{"compound": "OH-terminated α-cristobalite SiO2(101) bearing 4.9 single Si–OH groups per square nanometer", "system": "surface O atom (bonded to Si, and to Sb of the adsorbate; 0.4 Å below the adsorbate-free surface's top heavy atom) beside the adsorbed product of the step O-Sb(OEt)2* + Sb(SiMe3)3 → O-Sb(OEt)(Sb(SiMe3)2)* + SiMe3(OEt) (earlier: Sb(OEt)3 binds at O-H and loses OEt as EtOH), coverage 0.61 per nm²", "method": "r²SCAN on r²SCAN+rVV10 geometries", "remark": "the product may have lower forms; less sure, as electrons probably drifted into a level that the hole pulls down", "Bader charge of O (with the core hole, counting its charge) [e]": -0.87}
{"compound": "monoclinic ZrO2", "space_group": "P21/c", "system": "Nb on Zr's site next to interstitial O, charge -1", "method": "r²SCAN", "Bader charge of O (one atom 1.0 Å from the defect's centre) [e]": -1.21, "Bader charge of O (one atom 1.9 Å from the defect's centre) [e]": -1.20, "Bader charge of O (one atom 2.0 Å from the defect's centre) [e]": -1.23, "Bader charge of O (one atom 2.1 Å from the defect's centre) [e]": -1.32, "Bader charge of O (one atom 2.4 Å from the defect's centre) [e]": -1.33, "Bader charge of O (one atom 2.5 Å from the defect's centre) [e]": -1.23}
{"compound": "hydroxylated β-Ga2O3(010), with 5.8 terminal OH and 5.8 bridging OH per nm²", "system": "surface O atom (bonded to H and Ga, and to Si of the adsorbate; donating an H bond to Cl; 0.2 Å below the adsorbate-free surface's top heavy atom) beside reacted SiMe3Cl (split into C3H9Si (on O) and Cl (on Ga)), coverage 0.73 per nm²", "method": "r²SCAN on r²SCAN+rVV10 geometries", "remark": "other products may be lower", "Bader charge of O (ground state) [e]": -1.49, "Bader charge of O (with the core hole, counting its charge) [e]": -0.95}
{"compound": "cubic yttrium sesquioxide", "system": "Al substituting for Y paired with Ge substituting for Y (AlY–GeY), charge +1, on the Y site with 6 O at 2.28 Å and the Y site with 6 O at 2.25 to 2.33 Å", "method": "r²SCAN", "Bader charge of O (one atom 1.4 Å from the defect's centre) [e]": -1.52, "Bader charge of O (one atom 1.6 Å from the defect's centre) [e]": -1.36, "Bader charge of O (one atom 2.5 Å from the defect's centre) [e]": -1.54, "Bader charge of O (one atom 2.7 Å from the defect's centre) [e]": -1.41, "Bader charge of Y (one atom 2.8 Å from the defect's centre) [e]": 2.21, "Bader charge of O (one atom 2.8 Å from the defect's centre, the lower in value of 2 sorts there) [e]": -1.52}
{"compound": "monoclinic hafnium(IV) oxide", "system": "La substituting for Hf paired with a Cu interstitial defect (La_Hf–Cu_i), charge 0", "method": "r²SCAN", "Bader charge of O (mean over 2 atoms 1.6 Å from the defect's centre) [e]": -1.29, "Bader charge of O (one atom 2.4 Å from the defect's centre) [e]": -1.29, "Bader charge of O (one atom 2.6 Å from the defect's centre) [e]": -1.35, "Bader charge of O (one atom 2.7 Å from the defect's centre) [e]": -1.35, "Bader charge of Hf (one atom 2.7 Å from the defect's centre) [e]": 2.61, "Bader charge of Hf (one atom 2.8 Å from the defect's centre) [e]": 2.60}
{"compound": "corundum (aluminum(III) oxide)", "system": "C substituting for Al paired with Ca substituting for Al (CAl–CaAl), charge 0, atom: O with 1 C at 1.25 Å, 1 Al at 2.13 Å and 1 Ca at 2.14 Å, 1.3 Å from the defect", "method": "r²SCAN", "Bader charge of O (ground state) [e]": -1.34, "change in the Bader charge of O (from the perfect crystal) [e]": 0.33}
{"compound": "β-Si3N4(0001) with 6.0 Si-H and 6.0 NH per nm²", "system": "O atom (bonded to N of the surface) of reacted O3 (split into OH (with H from the slab, on Si), O (on Si) and O (on N)), coverage 0.67 per nm²", "method": "r²SCAN on r²SCAN+rVV10 geometries", "remark": "other products may be lower; less sure, as electrons probably drifted into a level that the hole pulls down", "Bader charge of O (with the core hole, counting its charge) [e]": -0.31, "adsorbate's gain of Bader electrons with the core hole (which overstates the charge transfer)": 0.86}
{"compound": "hydroxyl-terminated wurtzite ZnO(0001) with bridging OH at a surface density of 5.6 nm⁻²", "system": "surface O atom (bonded to 2 Zn, and to In of the adsorbate; 0.1 Å above the adsorbate-free surface's top heavy atom) beside the adsorbed product of the step O-InMe(dmp)* + H2O → O-In(OH)(dmp)* + CH4 (earlier: InMe2(dmp) binds at O-H and loses Me as CH4; dmp = 3-dimethylaminopropyl), coverage 0.92 per nm²", "method": "r²SCAN on r²SCAN+rVV10 geometries", "remark": "the slab has an unscreened polarization field; the product may have lower forms", "Bader charge of O (ground state) [e]": -1.24, "Bader charge of O (with the core hole, counting its charge) [e]": -0.79}
{"compound": "HfZrO4", "space_group": "Pc", "system": "Sc on Hf's site next to Sr on Hf's site, polar orthorhombic phase, Hf and Zr in alternate (001) planes, charge -1", "method": "r²SCAN", "Bader charge of O (one atom 1.5 Å from the defect's centre) [e]": -0.73, "Bader charge of O (one atom 1.8 Å from the defect's centre) [e]": -1.34, "Bader charge of O (one atom 2.2 Å from the defect's centre) [e]": -1.33, "Bader charge of O (one atom 2.8 Å from the defect's centre, the lower in value of 2 sorts there) [e]": -1.33, "Bader charge of O (one atom 2.8 Å from the defect's centre, the higher in value of 2 sorts there) [e]": -0.77, "Bader charge of O (one atom 2.9 Å from the defect's centre) [e]": -1.34}
{"compound": "bixbyite diindium trioxide", "system": "Ga substituting for In paired with W substituting for In (GaIn–WIn), charge +3, on the In site with 6 O at 2.13 to 2.23 Å, atom: O with 1 Ga at 2.05 Å, 1 W at 2.10 Å, 2 In at 2.30 to 2.35 Å and 1 O at 2.56 Å, 2.1 Å from the defect", "method": "r²SCAN", "Bader charge of O (ground state) [e]": -1.27, "change in the Bader charge of O (from the perfect crystal) [e]": 0.02}
{"compound": "hexagonal La2O3", "space_group": "P-3m1", "system": "Sr on La's site next to interstitial H, charge 0, atom: O with 1 H at 0.98 Å, 5 La at 2.72 to 2.95 Å and 1 Sr at 2.97 Å, 1.0 Å from the defect", "method": "r²SCAN", "Bader charge of O (ground state) [e]": -1.40, "change in the Bader charge of O (from the perfect crystal) [e]": 0.04}